Calculated properties

r2SCAN predicts that EuRh3C (europium rhodium carbide) (#221) has a europium 5d density of states at the Fermi energy per eV per europium atom of 0.086, a europium 4f density of states at the Fermi energy per eV per europium atom of 3.63, a rhodium 4d density of states at the Fermi energy per eV per rhodium atom of 0.99 and a carbon 2p density of states at the Fermi energy per eV per carbon atom of 0.039.
r2SCAN predicts that CuPd2S4 (copper palladium sulfide) (#65) has an absorption cross section per particle volume (C_abs/V) for a small sphere immersed in water, 400 to 700 nm of 21 μm²/μm³ and an absorption cross section per particle volume (C_abs/V) for a small sphere immersed in water, 700 to 1350 nm of 3.7 μm²/μm³.
r2SCAN predicts that LuPdAs (P-62m) has a lutetium 5d density of states at the Fermi energy per eV per lutetium atom of 0.19, a lutetium 4f density of states at the Fermi energy per eV per lutetium atom of 0.001, a palladium 4d density of states at the Fermi energy per eV per palladium atom of 0.043, an arsenic 4s density of states at the Fermi energy per eV per arsenic atom of 0.006 and an arsenic 4p density of states at the Fermi energy per eV per arsenic atom of 0.051.
r2SCAN+rVV10 predicts that CmPoCl (Pnma) has an E above hull of 16 meV/atom, an atomization energy per atom of 4.48 eV/atom, a density ρ of 9.88 g/cm³, a total magnetization of 0.00 μB per formula unit and an energy of formation including the spin-orbit interaction of -1.758 eV/atom.
r2SCAN predicts that Y3Ni3Ga (Cmcm) has a number of 4d electrons per yttrium atom in filled states of 2.1, an Y 4d-band center vs. EF (occupied states) of -2.07 eV, a number of 3d electrons per nickel atom in filled states of 8.9, a Ni 3d-band center vs. EF (occupied states) of -1.96 eV, a number of 4s electrons per gallium atom in filled states of 1.2 and a Ga 4s-band center vs. EF (occupied states) of -6.96 eV.
r2SCAN+rVV10 predicts that Sr2Ni2Cu intermetallic (#166) has a lightness in the CIE L*a*b* color space of 74, a CIELAB a* of 1, a b* value of 5 and a chroma (C*ab) of 5.
r2SCAN+U predicts that CaO12P3TaTi (#161) has a mean Ca Bader volume of 13.3 Å^3, a mean Ti Bader volume of 8.1 Å^3, a mean Ta Bader volume of 10.7 Å^3, a mean P Bader volume of 2.8 Å^3 and a mean O Bader volume of 16.3 Å^3.
r2SCAN+U gives RaSrCo2O6 (Amm2) an electric field gradient Vzz at Ra of 31.1 ×10²¹ V/m², an EFG asymmetry parameter η at the Ra site of 0.28, an electric field gradient Vzz at Sr of 5.31 ×10²¹ V/m², an EFG asymmetry parameter η at the Sr site of 0.13, a modulus of the strontium nuclear quadrupole coupling e²Qq/h of 39.1 MHz and a highest Sr NQR frequency of 6.52 MHz.
r2SCAN predicts that Ba2Ru2Ga5 (P4/mmm) has an absorption cross section per particle volume (C_abs/V) for a small sphere immersed in water, 400 to 700 nm of 12 μm²/μm³ and an absorption cross section per particle volume (C_abs/V) for a small sphere immersed in water, 700 to 1350 nm of 6.1 μm²/μm³.
r2SCAN+rVV10 predicts that CuTaNbS4 (copper tantalum niobium sulfide) (#156) has an Im ε_inter at ħω = 0.5 eV of 3.9, an Im ε_inter at ħω = 0.75 eV of 0.56, an Im ε_inter at ħω = 1 eV of 6.2, an Im ε_inter at ħω = 1.25 eV of 2.5, an Im ε_inter at ħω = 1.5 eV of 0.73 and an Im ε_inter at ħω = 2 eV of 7.2.
r2SCAN gives Sc2ZrInN (scandium zirconium indium nitride) (#123) an average imaginary part of the interband relative permittivity (800–2500 nm) of 9.2.
r2SCAN predicts that Pd6Ga2Sb (palladium gallium antimonide) (#189) has an average imaginary part of the interband relative permittivity (800–2500 nm) of 27.
r2SCAN gives V6AuAl (Pm-3) a free-carrier plasma energy without interband screening of 2.10 eV, a ħω of the lowest plasmon of 17.18 eV, a plasmonic figure of merit −ε′/ε″ at 633 nm of 0.01, a solar absorptivity of the opaque material of 38 %, a visible light transmission (VLT) through a 10 nm film of 16 % and an average imaginary part of the interband relative permittivity (800–2500 nm) of 51.
r2SCAN gives SrZr2Pt2 (I4/mmm) an average net Bader charge per Sr atom of 1.33 e, an average net Bader charge per Zr atom of 1.48 e and an average net Bader charge per Pt atom of -2.14 e.
r2SCAN+rVV10 gives Cs2NaZrI6 (cesium sodium zirconium iodide) (#12) a shortest Zr–I distance of 2.91 Å, a shortest Na–I distance of 3.07 Å and a shortest Cs–I distance of 3.85 Å.
r2SCAN predicts that SrRh2F11 (strontium rhodium fluoride) (#140) has an electric field gradient Vzz at Sr of 3.04 ×10²¹ V/m², an EFG asymmetry parameter η at the Sr site of 0.30, a modulus of the strontium nuclear quadrupole coupling e²Qq/h of 22.5 MHz, a highest Sr NQR frequency of 3.72 MHz, an electric field gradient Vzz at Rh of 20.2 ×10²¹ V/m² and an EFG asymmetry parameter η at the Rh site of 0.35.